Calculated properties

At the DFT (r2SCAN) level, He bound to the Ti vacancy in titanium disilicide (Cmcm, no. 63) (He next to 10 Si) shows a closest He-Si contact of 2.48 Å and a He offset from the closest perfect-lattice Ti position (a vacancy) of 0.08 Å.